First-principles data

r2SCAN+rVV10 predicts that the reaction AlH3(NMe3) → AlH3* + NMe3 (AlH3(NMe3) = trihydrido(trimethylamine)aluminium) on methylated amorphous SiO2 with 2.8 × 10¹⁴ Si-CH3/cm² and 1.4 × 10¹⁴ OH/cm² (SiOCH model) (1.45 nm² cell) (remark: not checked against measurements; one patch of a glass that a learned potential made; the slab may have a lower form) has a reaction energy to the adsorbed products, relative to the separated reactants of -0.08 eV, an overall energy change of reaction from isolated reactants to isolated products of 0.44 eV and a desorption energy of the gaseous by-product of 0.53 eV. RPBE//rev-vdW-DF2 predicts that acetylacetonate transfer from adsorbed Al(CH3CH(CH2)CH3)(acac) to the Al/Sc-terminated Al3Sc(111) surface leaving adsorbed Al(CH3CH(CH2)CH3) (acac: acetylacetonate) (remark: this method puts whole depositions too far uphill) has an energy change of the surface reaction, each species adsorbed on its own of -0.30 eV. RPBE//rev-vdW-DF2 gives the reaction cyclo[CH(SiH)CHCHCHCH]* → (Cp)* + SiH* on Si-terminated ZrSi2(021) (axes c < a < b) (remark: not checked against measurements) an energy change of the surface reaction, each species adsorbed on its own of -0.46 eV. r2SCAN+rVV10//rev-vdW-DF2 gives the loss of Cl from Al(N(CH3)2)3Cl* to form Al(N(CH3)2)3* + Cl* on the IrAl(110) facet with a mixed aluminum–iridium top layer (remark: this method puts whole depositions too far uphill) an energy change of the surface reaction, each species adsorbed on its own of -0.02 eV.